Computed values

1. bare m-HfO2(-111) surface, C atom (bonded to 3 H and Si; one of 3 alike) of intact adsorbed SiMe3(OMe), coverage 0.76 × 10¹⁴ cm⁻²: r2SCAN ΔSCF on r2SCAN+rVV10 geometries (remark: not checked against measurements) core-level C 1s binding-energy shift (relative to C bonded to 3 H and Si in gaseous SiMe3(OMe)) 0.36 eV, initial-state part of the C 1s shift (relative to C bonded to 3 H and Si in gaseous SiMe3(OMe)) 1.20 eV, final-state (screening) part of the C 1s shift (relative to C bonded to 3 H and Si in gaseous SiMe3(OMe)) -0.84 eV
2. α-cristobalite SiO2 (101) with silanol number αOH = 4.9 nm⁻² (single silanols), C atom (in C8H21HfN2S; bonded to 2 H, N and C; one of 4 alike) of the adsorbed product of the step O-Hf(NEt2)3* + H2S → O-Hf(NEt2)2(SH)* + HNEt2 (earlier: Hf(NEt2)4 binds at O-H and loses NEt2 as HNEt2), coverage 0.61 × 10¹⁴ cm⁻²: r2SCAN ΔSCF on r2SCAN+rVV10 geometries (remark: not checked against measurements; the product may have lower forms) core-level C 1s binding-energy shift (relative to C bonded to 2 H, N and C in gaseous Hf(NEt2)4, a mean over 8 such atoms) -0.18 eV, initial-state part of the C 1s shift (relative to C bonded to 2 H, N and C in gaseous Hf(NEt2)4, a mean over 8 such atoms) 0.32 eV, final-state (screening) part of the C 1s shift (relative to C bonded to 2 H, N and C in gaseous Hf(NEt2)4, a mean over 8 such atoms) -0.50 eV